Computed values

CuSbOS (R3m), at 2 GPa by SevenNet-0 (machine-learned potential) (remark: without LO-TO splitting) -> top zone-centre optical mode 286 cm^-1
V6PN2 (P312) by PET-OMAD-S (machine-learned potential) (remark: without LO-TO splitting) -> top zone-centre optical mode 654 cm^-1